Calculated properties

formula	space group	method	average electron effective mass [m0]
Pb3O2(OH)2	I-4	r²SCAN, over all directions	0.67
monoclinic Ti2HfBi2Na2O10	P2_1/c	r²SCAN+rVV10	1.54